First-principles data

La₂Mg₂Ru (I4/mmm) by DFT (r2SCAN) → dNN(Mg–Mg) 3.04 angstrom, distance between the nearest lanthanum and ruthenium atoms 3.05 angstrom
LaCoRhGe2 (I-4m2) by DFT (r2SCAN) → distance between the nearest cobalt and germanium atoms 2.42 angstrom, distance between the nearest rhodium and germanium atoms 2.42 angstrom, distance between the nearest lanthanum and germanium atoms 3.28 angstrom
RbGaSi₃O₈ (P-1) by DFT (r2SCAN) → distance between the nearest silicon and oxygen atoms 1.59 angstrom, distance between the nearest gallium and oxygen atoms 1.81 angstrom, distance between the nearest rubidium and oxygen atoms 2.92 angstrom
CaBi₂O₅ (C2/c) by DFT (r2SCAN) → distance between the nearest bismuth and oxygen atoms 2.06 angstrom, distance between the nearest calcium and oxygen atoms 2.25 angstrom
NbMoS₄ (P-6m2) by r2SCAN+rVV10 → distance between the nearest molybdenum and sulfur atoms 2.42 angstrom, distance between the nearest niobium and sulfur atoms 2.46 angstrom
YAgSnS₃ (Pnma) by DFT (r2SCAN) → distance between the nearest silver and sulfur atoms 2.42 angstrom, distance between the nearest tin and sulfur atoms 2.56 angstrom, distance between the nearest yttrium and sulfur atoms 2.72 angstrom
MgZn5 (P6/mmm) by DFT (r2SCAN) → dNN(Zn–Zn) 2.56 angstrom, distance between the nearest magnesium and zinc atoms 2.95 angstrom
MnRuPt6 (C2/m) by DFT (r2SCAN) → distance between the nearest manganese and platinum atoms 2.76 angstrom, distance between the nearest ruthenium and platinum atoms 2.76 angstrom
LaPtAs (I4₁md) by DFT (r2SCAN) → distance between the nearest platinum and arsenic atoms 2.48 angstrom, distance between the nearest lanthanum and arsenic atoms 3.25 angstrom
Y₂NiRh₄B₄ (Fmmm) by DFT (r2SCAN) → distance between the nearest nickel and boron atoms 2.03 angstrom, distance between the nearest rhodium and boron atoms 2.12 angstrom, distance between the nearest yttrium and boron atoms 2.90 angstrom
Na₄Mn₃ZrSe₈ (R-3m) by DFT (r2SCAN) → distance between the nearest manganese and selenium atoms 2.63 angstrom, distance between the nearest zirconium and selenium atoms 2.69 angstrom, distance between the nearest sodium and selenium atoms 2.95 angstrom
TiPd5 (Cmmm) by DFT (r2SCAN) → distance between the nearest titanium and palladium atoms 2.70 angstrom, dNN(Pd–Pd) 2.71 angstrom
Sc₂Mg₃Fe₂ (Cmmm) by DFT (r2SCAN) → dNN(Fe–Fe) 2.35 angstrom, distance between the nearest scandium and iron atoms 2.72 angstrom, distance between the nearest magnesium and iron atoms 2.86 angstrom, dNN(Mg–Mg) 3.12 angstrom
CrRh5Ga4 (Pmmm) by DFT (r2SCAN) → distance between the nearest rhodium and gallium atoms 2.51 angstrom, distance between the nearest chromium and rhodium atoms 2.68 angstrom
ThRh₂ (P6₃/mmc) by DFT (r2SCAN) → distance between the nearest thorium and rhodium atoms 2.72 angstrom, dNN(Rh–Rh) 2.96 angstrom
Li₄YOsO₆ (C2) by DFT (r2SCAN) → distance between the nearest osmium and oxygen atoms 1.97 angstrom, distance between the nearest lithium and oxygen atoms 1.98 angstrom, distance between the nearest yttrium and oxygen atoms 2.23 angstrom